crystal & space group & system & theory & remark & result & experiment \\
\hline
trigonal Ac$_{2}$PH$_{2}$Br & P-3m1 & - & TASK & - & calculated maximum gap around the Fermi energy 2.878 eV; calculated ε(lowest unoccupied) − ε(highest occupied) 2.878 eV & - \\
Cs2SrCdAs2 & P-4m2 & - & revPBE0 & - & calculated maximum gap around the Fermi energy 1.834 eV; calculated ε(lowest unoccupied) − ε(highest occupied) 1.834 eV & - \\
monoclinic Cd$_{4}$MgS$_{5}$ & Cm & Cl$_{S}$ (site 2 of 5), 1 of 15 replaced & WC & - & calculated maximum gap around the Fermi energy 1.090 eV; calculated ε(lowest unoccupied) − ε(highest occupied) 0.000 eV & - \\
wurtzite-stannite ZnCu$_{2}$SiS$_{4}$ & - & Ge$_{Zn}$, 1 of 4 replaced & HSE & - & calculated maximum gap around the Fermi energy 2.560 eV; calculated ε(lowest unoccupied) − ε(highest occupied) 2.560 eV & undoped ZnCu2SiS4 (wurtz-stannite, Pmn21): band gap = 2.97 eV (300 K, indirect) \\
TlCuS & P4/nmm & Zn substituting for Cu, 1 in 8 & HSE & - & calculated maximum gap around the Fermi energy 0.327 eV; calculated ε(lowest unoccupied) − ε(highest occupied) 0.000 eV & - \\
orthorhombic VNbO$_{5}$ & Pnma & Ge$_{V}$, 1 of 4 replaced & r2SCAN+rVV10 & - & calculated maximum gap around the Fermi energy 2.443 eV; calculated ε(lowest unoccupied) − ε(highest occupied) 0.000 eV & - \\
monoclinic ZnCdTe$_{2}$ & C2 & Sb$_{Te}$ (next to 2 Cd and 2 Zn), with 16.7% antimony & HSE & - & calculated maximum gap around the Fermi energy 1.339 eV; calculated ε(lowest unoccupied) − ε(highest occupied) 0.000 eV & - \\
rhombohedral Te$_{4}$O$_{9}$ & R-3 & Fe$_{Te}$ (6-fold site), 1 of 8 replaced & HLE17 & doubtful & calculated maximum gap around the Fermi energy 1.127 eV & - \\